Computed values

gaseous PbCl4, name: lead tetrachloride / ωB97X-D3(BJ) / center-to-ligand Pb-Cl separation 2.354 Å / narrowest Cl–Pb–Cl angle 109 ° / max. bond angle Cl-Pb-Cl 110 °
gaseous PbCl⁻, triplet, anion of: lead monochloride / ωB97X-D3(BJ) / internuclear separation R(Pb–Cl) 2.614 Å